crystal, case, theory, remark, E(separated products) − E(separated reactants) [eV]
silicon dangling bond back-bonded to three nitrogen atoms near the interface of Si3N4 on polar Al0.25Ga0.75N faces, "1.0 Å into the amorphous Si3N4 from interface 2, the N face, (000-1), of Al0.25Ga0.75N against Si3N4, total charge 0, reaction: Si• + HCl → Si-Cl + H", r2SCAN meta-GGA, one path at one site in one model; not checked against measurements, 0.76
SiO2 layer on Si0.75Ge0.25(110) strained to match silicon in-plane, "Si dangling bond (backed by three Si, a centre of the Pb family) near the interface, 0.7 Å into the Si0.75Ge0.25 from interface 2, total charge 0, reaction: Si• + HF → Si-F + H", r2SCAN meta-GGA, one path at one site in one model; not checked against measurements, 0.50
a Ge dangling bond (backed by two Si and one Ge) near the interface of SiO2 on relaxed Si0.5Ge0.5(001), "0.5 Å into the Si0.5Ge0.5 from interface 2, total charge 0, reaction: Ge• + H2 → Ge-H + H", HISS, one path at one site in one model; the same calculation in HSE06 missed its lab check, 1.28
dangling-bond center As2O≡In• near the interface between HfO2 and an In-terminated InAs(001) substrate, "0.3 Å into the InAs from interface 1, the upper cation-terminated (001) face of InAs against HfO2, total charge 0, reaction: In• + H2 → In-H + H", LC-ωPBE, one path at one site in one model; not checked against measurements, 1.64
a Si dangling bond (backed by three O) near the interface of SiO2 on Si(110), "4.3 Å into the amorphous SiO2 from interface 2, total charge 0, reaction: Si• + HCl → Si-Cl + H", HISS, one path at one site in one model; not checked against measurements, -0.27